Computed values

With PET-OMat-S (machine-learned potential), we obtain for an In_{Sb} center in BiTi2Hf2Sb (I4mm) (1 in 5) a substitution energy of 1.1 eV.
Calculations on an Ag_{Mg} center (site 5 of 7) in AlZrMg14 (Amm2) (1 in 28) with GGA-PBEsol yield a substitution energy of -0.4 eV.
Calculations on a Ga_{As} center in Ca3Ba3As2P4 (P-62m) (1 in 6) with MACE-MPA-0 (machine-learned potential) yield a substitution energy of 1.7 eV.
Calculations on a Zn_{Ga} center (site 1 of 4) in ordered MgGa4.5Al0.5 (P4/mmm) (1 in 18) with PET-MAD-S 1.6 (machine-learned potential) yield a substitution energy of -0.1 eV.